Computed values

| formula | symmetry | case | method | remark | result |
|---|---|---|---|---|---|
| BPSG with an atomic ratio B:P:Si = 3:2:14 (modeled as Si28B6P4O75) | - | one NO molecule, at the saddle point in the ring of 4 Si, 1 B, 2 P and 7 O atoms forming one cell's bottleneck, centered 1.88 Å from the closest atom of the undeformed glass, with a closest contact of 2.33 Å between N and O | r2SCAN+rVV10 | the glass is a bond-switching model; the search can miss sites where the gas takes an electron or reacts | Bader charge of the molecule -0.07 e; share of the free molecule's spin that stays on it 0.95; bond length in the molecule 1.169 Å; largest displacement of an atom of the glass 0.68 Å; strain energy of the glass 0.60 eV |
| the gas-phase dissociative ionization e⁻ + HfCl2(NEtMe) → HfCl2⁺ + NEtMe + 2 e⁻ | - | - | B2GP-PLYP-D3(BJ)//ωB97X-D3(BJ) | not checked against measurements | thermochemical threshold energy at 0 K 11.65 eV |
| LaSi2 | I4_1/amd | native lanthanum interstitial (La(i)) | DFT-r2SCAN | not checked against measurements; its lowest form is La on Si's site plus Si interstitial; a lower path may exist | migration volume (in the basal plane) -0.3 Å³; Vineyard attempt frequency (in the basal plane) 66 THz; magnitude of the saddle's imaginary frequency (in the basal plane) 0.7 THz |
| anatase TiO2 co-doped with 1 Ca substituting for Ti and 2 interstitial H per 8 formula units | - | lowest in energy of the arrangements tried, cell shape and volume relaxed, space group P1, parent anatase cell axes with a ≤ b | PBEsol on r2SCAN+rVV10 geometries | not checked against measurements | mean Born effective charge of Ti along a 6.12 e; mean Born effective charge of Ti along b 5.86 e; mean Born effective charge of Ti along c 5.39 e; mean Born effective charge of Ca along a 2.45 e; mean Born effective charge of Ca along b 2.50 e; mean Born effective charge of Ca along c 2.73 e |
| the product complex of the gas-phase ligand exchange AlF3 + AlCl3 → AlClF2 + AlCl2F | - | singlet | r2SCAN-D4//ωB97X-D3(BJ) | not checked against measurements | enthalpy at 298 K relative to the separated reactants -199.9 kJ/mol |
| short-circuited Nb(110)/Hf0.5Zr0.5O2(001)/Nb(110) capacitor with a polar Pca2_1 film | - | 8 cation planes thick, ordered alloy, bcc Nb strained to fit the film, abrupt single-domain model, polarization counted from cubic fluorite, at the interface that the polarization points toward | r2SCAN+rVV10 | not checked against measurements; the film reconstructed here | distance from the film's outermost cations to the electrode's first plane 2.61 Å; buckling of the electrode's first plane 0.61 Å; Bader charge of the nearer half of the electrode 2.01 e/nm²; mean Bader charge of the film's outermost O -1.36 e; greatest height of the film's O beyond its outermost cations 1.08 Å |
| a Si dangling bond (backed by two Si and one O) near the interface of SiO2 on Si(001) | - | 1.2 Å into the Si from interface 1, total charge 0, reaction: Si-H + HF → Si-F + H2 | HSE06 + transition-state theory with a kT/h prefactor | one path at one site in one model; the reactants have a lower arrangement; not checked against measurements | log10 of the zero-point-corrected forward rate per second (at 125 °C) 1.5; log10 of the zero-point-corrected forward rate per second (at 400 °C) 6.4 |
| interstitial H near the interface of amorphous HfO2 on amorphous InGaZnO4 | - | 1.0 Å into the amorphous InGaZnO4 from interface 2, bonded to 1 O at charge +1, bonded to 1 Hf + 1 In at charge -1 | TASK | one site in one model; one charge is only metastable; includes a wider rearrangement of the stack; the same calculation in HSE06 missed its lab check | transition level above valence band of amorphous InGaZnO4 (+1/-1) 3.29 eV |
| protonolysis reaction MoOCl4(g) + N2H4(g) → MoO(NH2NH)Cl3(g) + HCl(g) | - | - | ωB97M-V//ωB97X-D3(BJ) | this method missed its lab check on transition metals' reaction enthalpies | reaction enthalpy at 298 K -63.8 kJ/mol; Gibbs energy of reaction at 100 °C and 1 bar -54.8 kJ/mol; Gibbs energy of reaction at 200 °C and 1 bar -52.7 kJ/mol; Gibbs energy of reaction at 300 °C and 1 bar -50.8 kJ/mol; Gibbs energy of reaction at 400 °C and 1 bar -49.1 kJ/mol |
| CoAl | Pm-3m | free-standing 0.45 nm diameter [100] nanowire, 4 atoms per repeat, as Al2Co2 | DFT-PBEsol | - | share of the bulk's bonds lost in the ideal cut (bonds of up to 2.93 Å) 50 %; share of undercoordinated atoms in the ideal cut 100 % |
| amorphous In-Ga-Zn-O (In:Ga:Zn = 1:4:1) | - | O atom (bonded to 1 In and 2 Ga; 2.65 Å from the defect) at an O vacancy holding two H (charge +2; as one H on metal and a hydroxyl; the missing O was bonded to 3 Ga; nearest metals Ga at 1.8 Å, Ga at 2.4 Å, Ga at 2.8 Å, Ga at 2.9 Å and Ga at 3.1 Å) | DFT-r2SCAN | such values missed their lab check; a learned potential made the glass | quadrupole coupling C_Q of ¹⁷O 5.33 MHz; field-gradient asymmetry η 0.13 |
| HfCl4 on α-quartz SiO2(0001) with 9.7 F per nm² | - | molecular adsorption, coverage 0.70 nm⁻² | r2SCAN+rVV10 | - | net Bader charge on the adsorbate 0.03 e; vacuum level shift on adsorption 0.32 eV |
| the reaction Ta(CH3)3Cl2* + AlH(CH3)2* → Ta(CH3)3Cl* + AlH(CH3)2Cl* on Al-terminated Al3Ta(110) | - | - | r2SCAN+rVV10//rev-vdW-DF2 | this method puts whole depositions too far uphill; an adsorbed state has a lower form, perhaps behind a barrier | reaction energy (each species adsorbed separately) -1.54 eV |
| fluorine–tin neutral-atom pair in isolation | - | lowest-energy electronic solution found, classical scattering integral over the repulsive part of the pair potential, energy as E_CM | scalar-relativistic Hartree-Fock | not checked against measurements | momentum-transfer cross section (at 100 eV) 3.28 Å²; momentum-transfer cross section (at 300 eV) 1.93 Å²; momentum-transfer cross section (at 1000 eV) 0.951 Å²; momentum-transfer cross section (at 3000 eV) 0.440 Å² |
| amorphous Si3N4 with 4.3 NH2 and 4.3 NH per nm² | - | reaction N-H* + Hf(OtBu)4 → N-Hf(OtBu)3* + tBuOH (Hf(OtBu)4 = tetrakis(tert-butoxo)hafnium), 2.33 nm² cell, gas at 10 Pa | transition-state theory on r2SCAN+rVV10 | not checked against measurements; its edge-sharing tetrahedra may be unusually reactive; one patch of a glass that a learned potential made; the slab has a lower form | Arrhenius activation energy of desorption of the gaseous product (250 °C) 0.58 eV; log10 of the prefactor of desorption of the gaseous product in s⁻¹ (250 °C) 18.4; log10 of the rate constant of desorption of the gaseous product in s⁻¹ (250 °C) 12.9 |
| gas-phase dissociation PCl2(OiPr)⁺ → PCl2 + OiPr⁺ (rearranged) | - | - | ωB97M-V//ωB97X-D3(BJ) | not checked against measurements | dissociation energy at 0 K 0.31 eV |
| *CH3C(CH3)OH → *CH3C(CH2)OH + *H over Ir(111) | - | - | RPBE//rev-vdW-DF2 | - | activation barrier from the adsorbed reactant 0.58 eV |
| reaction of adsorbed Mo(OH) with adsorbed H to give adsorbed Mo and adsorbed H2O on the Si-terminated (110) surface of Mo3Si | - | - | rev-vdW-DF2 | this method puts whole depositions too far uphill | reaction energy (each species adsorbed separately) 0.83 eV |
| reaction Ru(dmpd)2* → Ru(dmpd)* + dmpd* on Ru(10-15) | - | dmpd: 2,4-dimethylpentadienyl | harmonic transition-state theory on optB88-vdW//rev-vdW-DF2 | the same calculation in rev-vdW-DF2 missed its lab check on barriers; DFT didn't follow the whole path | log10 of the forward rate constant in s⁻¹ (200 °C) 11.1; log10 of the forward rate constant in s⁻¹ (300 °C) 11.3; log10 of the forward rate constant in s⁻¹ (400 °C) 11.4; log10 of the backward rate constant in s⁻¹ (300 °C, per site at unit coverages) -9.8; log10 of the reaction probability per collision from the gas (300 °C) 0.0 |
| clean TiN(100) surface | - | reaction RuCp2 → C10H9Ru* + H* (by C-H scission, on the surface's metal atoms; RuCp2 = bis(cyclopentadienyl)ruthenium), 1.16 nm² periodic slab model | optB88-vdW//r2SCAN+rVV10 | not checked against measurements; a structure isn't fully relaxed | reaction energy (from the separated reactants to the adsorbed products) 0.59 eV |
| aqueous reaction Si(CH3)2(OH)-CH3 + H2O (Si–C cleavage, low-k organosilicate cluster model) | - | 3 further explicit waters, in pure water, dissociative path | PBE0-D3(BJ)/SMD//B3LYP-D4 | this method missed its lab check | Gibbs energy of the reactant complex relative to the separated reactants (25 °C) 12.1 kJ/mol; Gibbs energy of the first transition state relative to the separated reactants (Si-C breaks and 3 H transfers, 25 °C) 191.1 kJ/mol; Gibbs energy of the intermediate relative to the separated reactants (with the bond broken and nothing in its place, 25 °C) 115.3 kJ/mol; Gibbs energy of the product complex relative to the separated reactants (25 °C) -79.5 kJ/mol |
| aqueous cleavage of the Si-H bond of Si-H on the dimer of a nine-atom cage cut from Si(100) and capped with H (a cluster model of silicon) by F⁻ | - | 3 additional explicit water molecules, 1 M etchant, associative mechanism | LC-ωPBE-D3(BJ)/SMD//B3LYP-D4 | this method missed its lab check; the change with temperature is unreliable; B3LYP-D4 and ωB97M-V disagree, so the saddle may be misplaced; a lower path may exist | log10 of the Eyring rate per bond in s⁻¹ (80 °C, 1 mol/L of etchant) -13.6 |
| 4H-SiC | P6_3mc | interstitial ruthenium atom (Ru(i)), in the lowest-lying minimum on its diffusion path | DFT-HSE06 | a rival form or path lies close; not checked against measurements | relaxation volume (charge 0) 18.6 Å³ |
| 4-atom Cu cluster on bare bixbyite In2O3(111) | - | minimum-energy configuration found, non-reacted with the surface | HSE06+D3(BJ)//r2SCAN+rVV10 | the same calculation in r2SCAN+rVV10 missed its lab check | binding energy per atom against isolated adatoms (positive if bound) 0.20 eV; binding energy per atom against free atoms (positive if bound) 2.50 eV |
| amorphous In-Ga-Zn-O (In:Ga:Zn = 1:1:2) | - | O atom (bonded to 1 In, 1 Ga and 2 Zn; 2.65 Å from the defect) at an O vacancy (charge 0; the missing O was bonded to 1 In, 1 Ga and 1 Zn; nearest metals Ga at 1.4 Å, In at 1.8 Å, Zn at 2.4 Å, Zn at 3.2 Å and Zn at 3.3 Å) | DFT-r2SCAN | such values missed their lab check; a learned potential made the glass | quadrupole coupling C_Q of ¹⁷O -3.36 MHz; field-gradient asymmetry η 0.53 |
| amorphous In-Ga-Zn oxide (In:Ga:Zn = 4:2:3) | - | O atom (bonded to 1 In, 1 Ga and 2 Zn; 3.00 Å from the defect) at an O vacancy (charge +2; the missing O was bonded to 1 In, 1 Ga and 1 Zn; nearest metals Zn at 2.0 Å, Ga at 2.5 Å, In at 2.5 Å, Zn at 3.2 Å and Ga at 3.6 Å) | DFT-r2SCAN | such values missed their lab check; a learned potential made the glass | quadrupole coupling C_Q of ¹⁷O -2.22 MHz; field-gradient asymmetry η 0.49 |
| wurtzite ZnO | P6_3mc | lithium incorporated on the zinc sublattice (Li(Zn)), charge -1, defect conc. 1E20 cm-3, w/o free-carrier scattering | r2SCAN + T-matrix and Boltzmann transport | this method missed its lab check on dopants that give free carriers | mean phonon-defect scattering rate from the mass change alone (1.5 THz) 0.59 ns⁻¹; mean phonon-defect scattering rate from the mass change alone (2 THz) 1.7 ns⁻¹; mean phonon-defect scattering rate from the mass change alone (3 THz) 12 ns⁻¹; mean phonon-defect scattering rate from the mass change alone (4 THz) 32 ns⁻¹ |
| rutile GeO2 | - | gallium incorporated on the germanium sublattice (Ga(Ge)), charge -1, defect conc. 1E20 cm-3, w/o free-carrier scattering | HSE06 (partly with r2SCAN force constants) + T-matrix and Boltzmann transport | the same calculation in r2SCAN missed its lab check on dopants that give free carriers; the defect's scattering is probably a little low | lattice thermal conductivity at 300 K (perpendicular to c) 41.7 W/(m K); lattice thermal conductivity at 300 K (along c) 67.7 W/(m K) |
| 5-atom Ti cluster on CH3-covered Si(111) with full coverage of one CH3 on each top-layer Si atom | - | minimum-energy configuration found, non-reacted with the surface | DFT-PBEsol | the same calculation in r2SCAN+rVV10 missed its lab check; an atom lies within the surface; may include a change of the surface itself; includes the cost of raising sunken adatoms to the surface; rests on an intact structure that is metastable against reacting with the surface | binding energy per atom against isolated adatoms (positive if bound) -0.04 eV; energy to detach one atom as an isolated adatom 1.28 eV |
| monoclinic Ga2O3 | - | fluorine–carbon defect pair (F(O)–C(O)), charge 0, spin 1/2, on the O site with 3 Ga at a mean 1.91 Å and the O site with 3 Ga at a mean 1.87 Å, about C1 symmetry, nucleus: F with 2 Ga at 1.89 to 2.14 Å, part of the defect, 2.99 Å from the atom with the most spin | DFT-HSE06 | this charge is never the stable one; in a test radical the isotropic part was over 25% off the all-electron value | principal ¹⁹F hyperfine value (smallest in size) 4.60 MHz; principal ¹⁹F hyperfine value (middle in size) 5.87 MHz; principal ¹⁹F hyperfine value (largest in size) 28.4 MHz; core-polarization part of the isotropic ¹⁹F hyperfine coupling -3.09 MHz |
| gas-phase reaction Zr(nPr)4 → Zr(nPr)3 + nPr | - | - | CCSD(T)//PBE0-D3(BJ) | not checked against measurements | bond dissociation enthalpy at 298 K 299.5 kJ/mol |
| adsorbed WF6 on a bare α-Al2O3 (0001) surface | - | molecular adsorption, coverage 0.73 nm⁻² | r2SCAN+rVV10 | partly dissociated, with a bond stretched by over 18%; at best metastable, as a reacted form is lower in r2SCAN+rVV10; a bond of the surface opens | net Bader charge on the adsorbate -0.55 e; vacuum level shift on adsorption 0.65 eV |